Simulation summary

| formula | symmetry | system | method | remark | result |
|---|---|---|---|---|---|
| SiTe | Cmc21, orthorhombic | - | MS2 | doubtful: it includes the strain energy of another functional's geometry | enthalpy of formation 0.03 eV atom⁻¹ |
| In3Ga2AlN6 | P2, monoclinic | neutral vacant N site (Va_N) (next to 1 Al, 1 Ga and 2 In), 24-atom simulation cell | DFT-HSE06 | - | calculated largest gap near E_F 2.010 eV; calculated gap between the highest occupied and lowest unoccupied levels 0.000 eV |
| Ta5NbC6 | P-3m1, trigonal | Hf on the Nb site (Hf_Nb), 1/4 substitution | PET-OMAD-S (machine-learned potential) | - | substitution energy -1.02 eV |
| MgHgZn2S4 (11-20) surface | R3m, rhombohedral | 5.9 Å slab | r2SCAN+SOC | doubtful: it includes the strain energy of another functional's geometry | surface energy 0.46 J/m^2 |